First-principles data

Ta2WMn [Pmma], (100) surface, 8.9 Å film by LDA -> density of states within about 0.2 eV of the Fermi energy 0.882 states/eV per atom
BaAl2Sn2 [P4/nmm], (100) surface, 7.6 Å film by r²SCAN+SOC (remark: doubtful) -> density of states within about 0.2 eV of the Fermi energy 0.339 states/eV per atom